crystal, symmetry, case, theory, remark, result
magnesium bismuth oxide MgBiO₃, R3, "Pb at the Bi position (PbBi) (site 1 of 2), Pb doping level: 25%", LAK, -, calculated largest eigenvalue gap in the neighborhood of the Fermi level 1.115 eV; calculated E_gap (HOMO-LUMO) 0.412 eV
lutetium niobium vanadium oxide Lu₂NbVO₈, C2, -, r2SCANh, doubtful: it includes the strain energy of another functional's geometry, ΔE_mix vs. C2/c LuNbO₄ and C2/c LuVO₄ 7.571 meV/atom
MgGa₂Al₂ intermetallic, I4/mmm, "neutral Mg-on-Al antisite (MgAl), 45 atoms per supercell", HSE12s, doubtful, DOS within ~0.4 eV of E_F 0.242 states/eV per atom
ordered In₀.₈Ga₀.₂As, I4̄m2, "neutral As-site vacancy (VAs) (site 1 of 3), relative to the pure elements, supercell of 30 atoms", r2SCAN+D3(BJ), -, ΔE_f 2.98 eV
copper zirconium sulfide Cu₂ZrS₃, P2₁/m, -, r2SCAN+D3(BJ), -, mean atomic volume 18.9 Å³/atom
yttrium copper selenide Y₂CuSe, R3̄m, "neutral Cu-site vacancy (VCu), 28 atoms per supercell", PBEsol, -, DOS within ~0.4 eV of E_F 0.746 states/eV per atom
O₂RbSb (001), C2/c, slab thickness = 4.7 Å, r2SCAN, -, conduction band minimum below the vacuum level 1.77 eV
KNaTeBr6, P312, -, HISS, -, calculated largest eigenvalue gap in the neighborhood of the Fermi level 3.573 eV; calculated E_gap (HOMO-LUMO) 3.573 eV
Rh4NiSi2, R-3m, -, LDA, -, DOS within ~0.4 eV of E_F 0.855 states/eV per atom
Ca₃PtPd₂Ni₆ intermetallic, C2/m, "Au at the Ni position (AuNi), 1-in-18 replacement", PBEsol, doubtful: it relaxed to a cell whose proportions differ from the given one's by over 8%, DOS within ~0.4 eV of E_F 0.943 states/eV per atom; spin polarization near E_F -18.07 %; total magnetic moment per cell 4.716 μ_B; largest local spin magnetic moment μ_spin 0.297 μ_B
post-perovskite NaZnF3, Cmcm, -, r2SCAN, -, lattice parameter along the a axis 3.037 Å; b lattice parameter 10.00 Å; c 7.413 Å
CGe₅Si₆, P1, "neutral Ge-site vacancy (VGe) (site 3 of 3), relative to the pure elements, supercell of 36 atoms", PBEsol, -, ΔE_f 2.09 eV